Simulation summary

Task: estimate the TM result for rhombohedral In4Bi3SbO8 [R-3m, No. 166].
Answer: theoretical band gap Eg 0.0 eV

Q: What does PBEsol+SOC give for a monoclinic Zn2Cr3O8(100) slab [C2/m, No. 12] (9.5 Å film) (remark: doubtful: the gap is so narrow that the bands may be crossed or inverted)?
A: The theoretical band gap Eg is 0.0 eV.

Q: What does HSE06 give for a (001) film of RhSb (about 10 Å thick, with Ge for the outermost Sb)?
A: The theoretical band gap Eg is 0.0 eV.

Q: What does HSE06 give for the (10-10) surface of YScPt [P-62m] (6.1 Å film)?
A: The theoretical band gap Eg is 0.0 eV.

Task: estimate the OFR2 result for a cubic ordered Mg2Si0.25Sn0.75(111) slab [Pm-3m, No. 221] (11.5 Å film).
Answer: theoretical band gap Eg 0.4 eV

Q: What does PBEsol+DMFT give for tetragonal ZrNbSn [I4/mmm, No. 139]?
A: The theoretical band gap Eg is 0.0 eV.

Q: What does HISS give for a (11-20)-oriented slab of Pt2ZnGe2 (about 9 Å thick (on the ordered crystal's own axes), with Ni for the outermost Pt)?
A: The theoretical band gap Eg is 0.0 eV.

Q: What does HISS give for monoclinic beryllium diphosphide (BeP2) [C2/c, No. 15]?
A: The theoretical band gap Eg is 1.9 eV.

Task: estimate the TASK result for the (100) surface of Y2RhSn [P21/m] (5.8 Å film).
Answer: theoretical band gap Eg 0.0 eV

Task: estimate the HSE03 result for an ultrathin sheet of monoclinic MgMoF6 [C2/m, No. 12] (1 layer).
Answer: theoretical band gap Eg 2.0 eV

Q: What does HISS give for the (11-20) surface of Pb2CdSeTe2 [P3m1] (8.7 Å film)?
A: The theoretical band gap Eg is 1.7 eV.

Task: estimate the HSE06 result for an orthorhombic Mg2ScSn3(010) slab [Cmmm, No. 65] (7.1 Å film).
Answer: theoretical band gap Eg 0.0 eV